Computed values

compound	symmetry	theory	nearest neighbours (Ni–Pd) [Å]	nearest neighbours (Pd–Pd) [Å]	nearest neighbours (Pd–Cu) [Å]
NiPd6Cu	P4/mmm	r²SCAN	2.70	2.70	2.72